Calculations on In4GaAlP6 in Cm with rVV10 (remark: doubtful: it includes the strain energy of another functional's geometry) yield a formation energy from the elements of -0.29 eV atom⁻¹.